First-principles data

RPBE predicts that Y diffusion along the coincidence interface of Rh(111) with O-terminated α-quartz SiO2(0001) (matched at 13:4 surface cells, rotated by 13.9°, SiO2 strained by -1.5% and -1.5%) (remark: the same calculation in r2SCAN missed its lab check; an idealized interface) has a migration barrier of the pair of substitutional Y and a vacancy on Rh sites (along [-101]) of 3.38 eV and a migration barrier of the pair of substitutional Y and a vacancy on Rh sites (along [1-21]) of 3.38 eV.